According to DFT-HSE06, Y4Zn2Ge2AsN7 [P1] (middle pair) (remark: doubtful: the reference from which the result counts may be unsound) has an interaction energy of the pair (negative for attraction) of 2.873 eV.
At the vdW-DF-C09 level, Rh4 Ru1 [C2/m] shows a density of states within about 0.4 eV of the Fermi level of 1.229 states/eV per atom.
According to DFT-r2SCAN, a neutral gold-on-hafnium antisite defect in Au2 Hf1 [I4/mmm] (supercell size: 27 atoms, chemical potential limit: Hf-rich) has a defect formation energy of 2.24 eV.
At the optPBE-vdW level, a neutral Fe-on-Mn antisite in Ti2MnFe [Fm-3m] (32-atom cell) shows a density of states within about 0.4 eV of the Fermi level of 0.823 states/eV per atom, a spin polarisation near the Fermi level of -16.87 %, a net spin moment of the cell of 1.989 μB and a largest spin moment on one atom of 0.285 μB.
At the r²SCAN+SOC level, O1 Sc1 Y3 [Pm3̄m] shows a density of states within about 0.4 eV of the Fermi level of 1.157 states/eV per atom.
At the MS-PBEl level, the (101) surface of Al1 Rh5 [P4/mmm] (t_film = 10.6 Å) (remark: doubtful: it includes the strain energy of another functional's geometry) shows a surface energy of 2.37 J/m².
According to DFT-r2SCAN, Ga1 N6 Sc4 Y1 [P2/m] has a lattice constant a of 5.566 Å, a lattice constant b of 3.208 Å and a lattice constant c of 7.892 Å.
According to PBEsol+SOC, I6 In1 Ru1 [C2] has a largest spin moment on one atom of 0.563 μB and a largest orbital moment on one atom, in size of 0.172 μB.
According to DFT-HSE06, the (100) surface of Sb5 Sc1 Y4 [I4/m] (t_film = 19.1 Å) (remark: doubtful) has a work function of 4.18 eV.
At the DFT-HSE06 level, the (100) surface of ordered Si₀.₅Ge₀.₂₅Sn₀.₂₅ [P2/m] (slab thickness 6.7 Å, H-passivated) shows a calculated smallest direct gap of 0.965 eV.
At the DFT-HSE06 level, ordered Ta₀.₆Nb₀.₄W [P2/m] (remark: doubtful: it includes the strain energy of another functional's geometry) shows an energy of formation of -0.05 eV per atom.
At the DFT-PBEsol level, Hf5 N2 Zr2 [C2/m] shows an energy of formation of -0.84 eV per atom.